transition-state theory on r2SCAN+rVV10 predicts that the reaction [C2F3O2]* + HfCl4 → Cl* + [C2F3O2]HfCl3* at a full inhibitor layer of CF3COOH (bound by CF3COOH + OH* → C2O2F3* + H2O; 4.2 per nm²) on amorphous HfO2 surface bearing 6.7 OH groups per nm² (1.19 nm² cell, gas at 10 Pa) (remark: not checked against measurements; from a constrained structure, not a true saddle; in the adsorbed product the ligand only bridges to the surface; one patch of a glass that a learned potential made; the constraint may raise the top; the product can fall back, so it assumes a further step that takes 1 s; with estimated vibrations) has a log10 of the net turnover frequency in s⁻¹ at 250 °C, neglecting competing reactions of -9.4. transition-state theory on rev-vdW-DF2//r2SCAN+rVV10 gives the reaction OH* + tBuCOOH → O2CtBu* + H2O (tBuCOOH = pivalic acid) on amorphous SiO2 surface bearing 4.1 OH groups per nm² (1.45 nm² cell, gas at 10 Pa) (remark: this method missed its lab check on sticking probabilities; one patch of a glass that a learned potential made; the saddle covers only part of the step; the slab has a lower form) a log10 of the net turnover frequency in s⁻¹ at 150 °C, neglecting competing reactions of -2.3, a log10 of the net turnover frequency in s⁻¹ at 250 °C, neglecting competing reactions of -2.2, a log10 of the net turnover frequency in s⁻¹ at 350 °C, neglecting competing reactions of -2.2 and a log10 of the net turnover frequency in s⁻¹ at 450 °C, neglecting competing reactions of -2.1. transition-state theory on r2SCAN+rVV10 gives the reaction [C4H9S]* + Ta(NMe2)5 → NMe2* + [C4H9S]Ta(NMe2)4 (Ta(NMe2)5 = pentakis(dimethylamido)tantalum) at a full inhibitor layer of butanethiol (bound by BuSH → C4H9S* + ½ H2; 5.7 per nm²), less one molecule per cell, on clean Ru(0001) surface (1.57 nm² cell, gas at 10 Pa) (remark: not checked against measurements; a structure isn't fully relaxed; an inhibitor lifts off the surface, over an unknown barrier; from a constrained structure, not a true saddle; the final products' energy is unknown; with estimated vibrations) a log10 of the net turnover frequency in s⁻¹ at 150 °C, neglecting competing reactions of -74.1, a log10 of the net turnover frequency in s⁻¹ at 250 °C, neglecting competing reactions of -61.2 and a log10 of the net turnover frequency in s⁻¹ at 350 °C, neglecting competing reactions of -52.5. transition-state theory on r2SCAN+rVV10 gives the reaction O-[C4H12NSi]* + WF6 → O-WF5* + [C4H12NSi]F at a full inhibitor layer of bis(dimethylamino)dimethylsilane (bound by SiMe2(NMe2)2 + H* → SiC4H12N* + C2H7N; 1.8 per nm²) on amorphous Al2O3 surface bearing 7.2 OH groups per nm² (1.11 nm² cell, gas at 10 Pa) (remark: not checked against measurements; an unconfirmed saddle; one patch of a glass that a learned potential made; the slab has a lower form; with estimated vibrations) a log10 of the net turnover frequency in s⁻¹ at 250 °C, neglecting competing reactions of -9.1, a log10 of the net turnover frequency in s⁻¹ at 400 °C, neglecting competing reactions of -7.1 and a log10 of the net turnover frequency in s⁻¹ at 550 °C, neglecting competing reactions of -5.7. transition-state theory on ωB97M-V//r2SCAN+rVV10 predicts that the reaction C3H9Si* + H2O → C3H10OSi + H* at a full inhibitor layer of (dimethylamino)trimethylsilane (bound by SiMe3(NMe2) + H* → SiC3H9* + C2H7N; 2.0 per nm²) on β-Si3N4(0001) with 6.0 OH and 6.0 NH per nm² (1.50 nm² cell, gas at 10 Pa) (remark: r2SCAN+rVV10 missed its lab check on layers' densities and losses; the slab has a lower form) has a log10 of the net turnover frequency in s⁻¹ at 150 °C, neglecting competing reactions of -14.0, a log10 of the net turnover frequency in s⁻¹ at 250 °C, neglecting competing reactions of -11.3, a log10 of the net turnover frequency in s⁻¹ at 350 °C, neglecting competing reactions of -9.4 and a log10 of the net turnover frequency in s⁻¹ at 450 °C, neglecting competing reactions of -8.0. transition-state theory on rev-vdW-DF2//r2SCAN+rVV10 gives the reaction [CH3O3S]* + Hf(NMe2)4 → NMe2* + [CH3O3S]Hf(NMe2)3* (Hf(NMe2)4 = tetrakis(dimethylamido)hafnium) at a full inhibitor layer of methanesulfonic acid (bound by MeSO3H → CH3SO3* + ½ H2; 6.1 per nm²), less one molecule per cell, on clean W(110) surface (1.48 nm² cell, gas at 10 Pa) (remark: not checked against measurements; a lower path may exist; an unconfirmed saddle; its electronic state is in doubt; the product can fall back, so it assumes a further step that takes 1 s; with estimated vibrations) a log10 of the net turnover frequency in s⁻¹ at 150 °C, neglecting competing reactions of -30.6, a log10 of the net turnover frequency in s⁻¹ at 250 °C, neglecting competing reactions of -28.6 and a log10 of the net turnover frequency in s⁻¹ at 350 °C, neglecting competing reactions of -27.1. transition-state theory on optB88-vdW//r2SCAN+rVV10 predicts that the reaction Hf(NMe2)4 → Hf(NMe2)3* + NMe2* (Hf(NMe2)4 = tetrakis(dimethylamido)hafnium) at a full inhibitor layer of 1-hexyne (bound by BuCCH → C6H9* + ½ H2; 6.1 per nm²) on clean Cu(111) surface (1.48 nm² cell, gas at 10 Pa) (remark: not checked against measurements; a surface atom is drawn up, over an unknown barrier; from a constrained structure, not a true saddle; its electronic state is in doubt; the final products' energy is unknown; with estimated vibrations) has a log10 of the net turnover frequency in s⁻¹ at 150 °C, neglecting competing reactions of -45.4, a log10 of the net turnover frequency in s⁻¹ at 250 °C, neglecting competing reactions of -37.8 and a log10 of the net turnover frequency in s⁻¹ at 350 °C, neglecting competing reactions of -32.5.